Calculated properties

Task: estimate the r2SCAN with HSE06 band edges result for an O monovacancy in Sr₂Zn₂O₂SeS (P3m1) (on the 1c lattice site with fractional coordinates 2/3, 1/3, 0.94) (remark: further charges may be stable).
Answer: transition level ε(+2/+1) measured from the VBM 1.15 eV, transition level ε(+2/+1) measured down from the CBM 1.95 eV, transition level ε(+1/0) measured from the VBM 1.56 eV and transition level ε(+1/0) measured down from the CBM 1.54 eV

Task: estimate the r2SCAN+rVV10 with HSE06 band edges result for a S atom occupying an As lattice site in SrAs (P6̄2m) (4h site at (1/3, 2/3, 0.21)) (remark: further charges may be stable).
Answer: transition level ε(0/−1) measured from the VBM 0.21 eV and transition level ε(0/−1) measured down from the CBM 0.45 eV

Q: What does r2SCAN+rVV10 with HSE06 band edges give for a F atom occupying a S lattice site in Sb₂S₃ (C2/m) (Wyckoff position 4i (0.43, 0, 0.15)) (remark: further charges may be stable)?
A: The transition level ε(+1/−1) measured from the VBM is 1.35 eV and the transition level ε(+1/−1) measured down from the CBM is 0.41 eV.

Task: estimate the r2SCAN+rVV10 with HSE06 band edges result for P on S's site in 3R-WS2 (R3m) (site 3a at 0 0 0.42).
Answer: transition level ε(0/−1) measured from the VBM 0.09 eV and transition level ε(0/−1) measured down from the CBM 1.51 eV